formula; symmetry; system; theory; remark; result; measured
orthorhombic Zr3TiS8; Cmmm; -; BEEF-vdW; -; calculated Eg 0.35 eV; -
orthorhombic Sn2Cd3Se4Te; Imm2; -; MACE-MPA-0 (machine-learned potential); -; atomic volume 34.7 Å³ per atom; -
tetragonal TaAs (tantalum monoarsenide); I4_1md; +2% uniaxial deformation along [100]; DFT-HSE06; -; "E_strained − E_unstrained 4.720 meV per atom; uniaxial normal stress (compression negative) 4.487 GPa"; -
cubic Sr2NiTaO6; Fm-3m; -; DFT-r2SCAN; -; ΔHf -2.78 eV per atom; -
MgTaBi; P4/nmm; -; DFT-PBEsol; without LO-TO splitting; highest phonon wavenumber at q = 0 (without LO–TO splitting) 237 cm^-1; -
rhombohedral NbSb6O12; R-3; -; DFT-PBEsol; -; ΔHf -1.58 eV per atom; -
hexagonal ZrAl2 (zirconium dialuminide); P6_222; -; DFT-PBEsol; doubtful: the cell is unstable against strain in DFT; "elastic stiffness c11 10.15 GPa; elastic stiffness c12 148.5 GPa; elastic stiffness c13 67.99 GPa; elastic stiffness c33 200.1 GPa; elastic stiffness c44 -115.2 GPa"; -
orthorhombic Ba3Zn2Ge2; Immm; -; DFT-HSE06; -; ΔHf -0.48 eV per atom; -
C12H8N2Te4; P-1; -; rVV10; -; mean density of states in a window of roughly ±0.4 eV centred on EF 0.105 states/eV per atom; -
C4H8N2S2; C2/c; -; M06-SX; -; calculated minimum direct band gap 5.529 eV; -
hexagonal NaCdCO3F; P-6m2; -; PBEsol+D3(BJ); -; ΔHf -1.75 eV per atom; -
chalcopyrite copper gallium disulfide; -; uniaxially strained by +1.5% along [100], zero transverse strain; DFT-r2SCAN; -; average electron effective mass 0.17 m₀; unstrained CuGaS2 (I-42d): electron mass 0.13 m_e (phase-shift-difference)
monoclinic Ca2LuAgTe4; P2/m; -; DFT-r2SCAN; -; ΔHf -1.40 eV per atom; -
β-aluminium titanate; Cmcm; -1% uniaxial deformation along [001]; DFT-PBEsol; -; calculated Eg 2.95 eV; -
AuCuIn2Pb4; P3m1; -; DFT-r2SCAN; -; atomic volume 27.0 Å³ per atom; -
rhombohedral In4Sn3; R-3m; -; DFT-PBEsol; -; ΔHf 0.06 eV per atom; -